Computed values

Q: What does r²SCAN give for MgRh4CuGa2 (space group P4/mmm)?
A: The E_f is -0.6 eV atom⁻¹.

Task: estimate the r2SCAN+rVV10 result for K2Bi2US6 (space group C2/m).
Answer: U spin moment magnitude (with SOC) 1.77 Bohr magnetons

Q: What does r2SCAN+U give for TlCuScF6 (space group C2)?
A: The number of 6s electrons per thallium atom in filled states is 1.9, the occupied Tl 6s band center relative to the valence band maximum is -1.35 eV, the number of 6p electrons per thallium atom in filled states is 0.3, the occupied Tl 6p band center relative to the valence band maximum is -3.07 eV, the number of 3d electrons per copper atom in filled states is 9.1 and the occupied Cu 3d band center relative to the valence band maximum is -3.01 eV.

Q: What does r²SCAN give for SrCaAu4 (space group P6/mmm)?
A: The average net Bader charge per Sr atom is 1.48 e, the average net Bader charge per Ca atom is 1.46 e and the average net Bader charge per Au atom is -0.73 e.

Task: estimate the r²SCAN result for PdAu2Sn6 (space group C2/m).
Answer: average net Bader charge per Pd atom -0.74 e, average net Bader charge per Au atom -0.86 e and average net Bader charge per Sn atom 0.41 e

Task: estimate the r²SCAN result for Au8Zn2Si (space group Cm).
Answer: E_f -0.1 eV atom⁻¹

Task: estimate the HSE result for C7H20Cl3CoN4O5 (space group Pc).
Answer: theoretical smallest direct gap 4.49 eV and theoretical Eg (with SOC) 4.47 eV

Q: What does r²SCAN give for La2PdAl7 (space group P-4m2)?
A: The intraband plasma frequency is 2.92 eV, the Fermi velocity vF (rms) is 4.61 ×10⁵ m/s, the ρλ is 27.9 ×10⁻¹⁶ Ω m², the min. plasma freq. is 2.08 eV, the plasma frequency along the direction where it is highest is 3.25 eV and the resistivity scaling figure of merit ρλ for the best axis is 22.8 ×10⁻¹⁶ Ω m².

Q: What does r2SCAN+rVV10 give for Ge2S3Br2 (space group P-1)?
A: The dNN(Ge–S) is 2.22 Å and the dNN(Ge–Br) is 2.28 Å.

Q: What does r²SCAN give for La7GeN5 (space group Cmcm)?
A: The number of 5d electrons per lanthanum atom in filled states is 1.6, the centroid of the occupied La 5d PDOS (EF = 0) is -2.34 eV, the number of 4f electrons per lanthanum atom in filled states is 0.2, the centroid of the occupied La 4f PDOS (EF = 0) is -2.25 eV, the number of 4s electrons per germanium atom in filled states is 1.4 and the centroid of the occupied Ge 4s PDOS (EF = 0) is -7.82 eV.

Q: What does r²SCAN give for Zr4SiSb7 (space group Pm)?
A: The intraband plasma frequency is 2.48 eV, the Fermi velocity vF (rms) is 4.61 ×10⁵ m/s, the ρλ is 39.2 ×10⁻¹⁶ Ω m², the min. plasma freq. is 1.02 eV, the plasma frequency along the direction where it is highest is 3.21 eV and the resistivity scaling figure of merit ρλ for the best axis is 24.3 ×10⁻¹⁶ Ω m².

Q: What does r2SCAN+rVV10 give for Ba2ZnAsN (space group P21/m)?
A: The electron effective mass mn* (density of states) is 2.3 m0, the effective DOS Nc (T = 300 K) is 8.6e+19 cm⁻³, the energy separation between the two lowest conduction bands is 0.00 eV, the hole effective mass mp* is 0.34 m0, the valence-band density-of-states effective mass is 1.5 m0 and the effective density of states for holes at T = 300 K is 4.8e+19 cm⁻³.

Q: What does r²SCAN give for the 99Ru nuclear gamma resonance (NGR) spectrum of ScHfRuIr (space group F-43m)?
A: The Ru Mössbauer shift δ (w.r.t. Ru metal) is -0.20 mm/s and the Ru quadrupole coupling constant is 0.00 mm/s.

Q: What does r²SCAN give for MoNiPt2 (space group Pmmm)?
A: The absorption cross section per unit volume of a small sphere in water from 400 to 700 nm is 7.6 μm²/μm³ and the absorption cross section per unit volume of a small sphere in water from 700 to 1350 nm is 2.9 μm²/μm³.

Task: estimate the r²SCAN result for YNi2As2 (space group I4/mmm).
Answer: reflectance at 450 nm 42 %, reflectance at 550 nm 50 %, reflectance at 633 nm 52 % and reflectance at 650 nm 52 %

Task: estimate the r2SCAN+SOC result for KGe2Cl5 (space group I4/mcm).
Answer: spin-splitting energy ΔE (VB) 0.00 meV, valence-band spin-splitting constant 0.00 eV Å, magnitude of the conduction-band spin splitting 0.00 meV and linear spin-splitting coefficient of the conduction band 0.00 eV Å

Task: estimate the r2SCAN+rVV10 result for C12H8BrClN2O4 (space group P-1).
Answer: hole effective mass at 10° from [10−1] 3.9 m0, hole effective mass at 13° from the normal to the ac plane 6.4 m0 and hole effective mass at 16° from [101] 42 m0

Task: estimate the r²SCAN result for Ba4Hg3In (space group I4/mmm).
Answer: average net Bader charge per Ba atom 1.13 e, average net Bader charge per Hg atom -1.09 e and average net Bader charge per In atom -1.28 e

Task: estimate the r2SCAN+rVV10 result for C16H40As2N2Se6 (space group P-1).
Answer: energy above the hull (EAH) 67 meV/atom, E_coh 3.93 eV atom⁻¹ and crystallographic density Dx 2.13 g/cm^3

Task: estimate the r²SCAN result for Pd3Au2Zn2 (space group C2/m).
Answer: dNN(Au–Zn) 2.65 Å and dNN(Pd–Zn) 2.67 Å

Q: What does r2SCAN+rVV10 give for CaYAgTe3 (space group Cmcm)?
A: The dNN(Ag–Te) is 2.76 Å, the dNN(Y–Te) is 3.09 Å and the dNN(Ca–Te) is 3.22 Å.

Task: estimate the HSE result for Na4ZnTeO6 (space group C2).
Answer: theoretical smallest direct gap 4.11 eV, theoretical Eg (with SOC) 4.05 eV and theoretical minimum direct band gap with spin-orbit coupling 4.11 eV

Task: estimate the r²SCAN result for Y4Mg3Ir (space group P4/mmm).
Answer: absorption cross section per unit volume of a small sphere in water from 400 to 700 nm 21 μm²/μm³ and absorption cross section per unit volume of a small sphere in water from 700 to 1350 nm 7.5 μm²/μm³

Task: estimate the r²SCAN result for CaPtSi2 (space group Cmcm).
Answer: number of 5d electrons per platinum atom in filled states 9.0, centroid of the occupied Pt 5d PDOS (EF = 0) -4.41 eV, number of 3p electrons per silicon atom in filled states 3.1 and centroid of the occupied Si 3p PDOS (EF = 0) -3.53 eV

Q: What does r²SCAN give for Li2AgSn2 (space group I41/amd)?
A: The dNN(Li–Ag) is 2.74 Å and the dNN(Ag–Sn) is 2.78 Å.

Q: What does r2SCAN+rVV10 give for Tl4OBrF (space group P21/m)?
A: The number of 4p electrons per bromine atom in filled states is 5.3, the occupied Br 4p band center relative to the valence band maximum is -1.93 eV, the number of 2p electrons per fluorine atom in filled states is 5.6 and the occupied F 2p band center relative to the valence band maximum is -3.51 eV.

Q: What does r²SCAN give for Y5MgAu6 (space group Immm)?
A: The C44 is 30.2 GPa, the C55 is 29.3 GPa and the C66 is 26.8 GPa.

Task: estimate the r2SCAN+U result for Sr2TaMoO6 (space group Fm-3m).
Answer: VB1–VB2 splitting in the spin channel of the VBM 0.46 eV

Task: estimate the r²SCAN result for CoIrZnGe (space group F-43m).
Answer: absorption cross section per unit volume of a small sphere in water from 400 to 700 nm 18 μm²/μm³ and absorption cross section per unit volume of a small sphere in water from 700 to 1350 nm 5.1 μm²/μm³

Task: estimate the r2SCAN+U result for ZnSnVF6 (space group P-31c).
Answer: Curie point temperature 0.90 K, TMF 1.1 K, asymptotic Curie temperature 1.1 K, total magnon bandwidth W_mag 0.29 meV, spin-wave stiffness 1.5 meV Å² and exchange stiffness constant Aex 0.01 pJ/m

Q: What does r²SCAN give for calcium bismuthide (Ca3Bi2) (space group P-3m1)?
A: The Eg (r2SCAN, no SOC) is 1.06 eV.

Task: estimate the r2SCAN+rVV10 result for AgGa2Se4 (space group P-42m).
Answer: dip position in the reflection spectrum 580 nm and reflectivity at the dip 14 %